DFT results

Formula; Symmetry; Case; experiment; Functional; Remark; Result
AlLiO2; P41212; (001) facet, 9.4 Å film; -; PW91; -; E_vac − E_CBM 2.52 eV
Re2Hf; P63/mmc; (10-10) facet, 13.6 Å film; -; GGA-PBEsol; -; work function Φ 4.13 eV
α-Zr; P63/mmc; (10-10) surface, 8.3 Å film; Zr (α (hcp), P63/mmc): mean surface energy = 1.9 J/m²; PET-OMAD-S (machine-learned potential); -; surface formation energy 1.71 J m-2
In4NaK3Te8; P422; -; -; r²SCAN; -; "ρ_calc 4.893 g/cc; mean NN distance 3.036 Å; cell parameter a 8.644 Å; length of lattice vector c 7.360 Å; average distance from K to its 10 nearest neighbors 3.689 Å; average distance from Na to its 10 nearest neighbors 3.650 Å"
Si4GeC3; P-43m; -; -; GGA-PBEsol; doubtful; density of states within about 0.4 eV of the Fermi energy 0.124 states/eV per atom
NiPtRu2; C2/m; (010) facet, 4.0 Å film; -; r2SCAN+rVV10; -; density of states within about 0.2 eV of the Fermi energy 2.015 states/eV per atom
InAlN2; Cm; O substituting for N (next to 3 Al and 1 In), under +1% of biaxial strain in the (10-10) plane (on the ordered crystal's own axes), 1 in 16; -; GGA-PBEsol; -; substitutional energy -1.58 eV
NbTa5N6; P-62m; (10-10) facet, 13.5 Å film; -; r²SCAN; -; density of states within about 0.2 eV of the Fermi energy 0.218 states/eV per atom